Simulation summary

* CoCuGa₂ (Fm3̄m): PBEsol ΔH_f -0.15 eV/atom